First-principles data

[scalar-relativistic r2SCAN] an isolated pair of neutral K and Tc atoms, lowest electronic state found, classical scattering by the repulsive part of the potential, Tc striking K at rest, by laboratory energy (remark: not checked against measurements): nuclear stopping cross section (at 350 eV) = 564 eV Å², nuclear stopping cross section (at 1051 eV) = 1040 eV Å², nuclear stopping cross section (at 3504 eV) = 1840 eV Å², nuclear stopping cross section (at 10512 eV) = 2700 eV Å²
[scalar-relativistic r2SCAN] isolated Cu⁰–Tc⁰ atom pair, lowest-energy state found, classical scattering from the repulsive branch, Cu incident on Tc at rest, as a function of laboratory energy (remark: not checked against measurements): nuclear stopping cross section (at 165 eV) = 306 eV Å², nuclear stopping cross section (at 495 eV) = 582 eV Å², nuclear stopping cross section (at 1649 eV) = 1090 eV Å², nuclear stopping cross section (at 4947 eV) = 1790 eV Å²
[scalar-relativistic r2SCAN] an isolated pair of neutral O and V atoms, lowest electronic state found, classical scattering by the repulsive part of the potential, O striking V at rest, by laboratory energy (remark: not checked against measurements): nuclear stopping cross section (at 131 eV) = 93.4 eV Å², nuclear stopping cross section (at 394 eV) = 169 eV Å², nuclear stopping cross section (at 1314 eV) = 275 eV Å², nuclear stopping cross section (at 3942 eV) = 341 eV Å²
[scalar-relativistic r2SCAN] isolated Al⁰–Zn⁰ atom pair, lowest-energy state found, classical scattering from the repulsive branch, Zn incident on Al at rest, as a function of laboratory energy (remark: not checked against measurements): nuclear stopping cross section (at 342 eV) = 415 eV Å², nuclear stopping cross section (at 1027 eV) = 744 eV Å², nuclear stopping cross section (at 3423 eV) = 1220 eV Å², nuclear stopping cross section (at 10269 eV) = 1690 eV Å²
[scalar-relativistic r2SCAN] isolated Ga⁰–Kr⁰ atom pair, lowest-energy state found, classical scattering from the repulsive branch, Ga incident on Kr at rest, as a function of laboratory energy (remark: not checked against measurements): nuclear stopping cross section (at 183 eV) = 378 eV Å², nuclear stopping cross section (at 550 eV) = 682 eV Å², nuclear stopping cross section (at 1832 eV) = 1260 eV Å², nuclear stopping cross section (at 5496 eV) = 1970 eV Å²